DFT results

We ran AM05 on neutral carbon at an interstitial site (Cᵢ) in CsO₂ (space group I4/mmm, tetragonal) (under -2% of biaxial strain in the (001) plane, 24-atom cell) and found that its DOS within ~0.4 eV of EF is 0.805 states/eV per atom.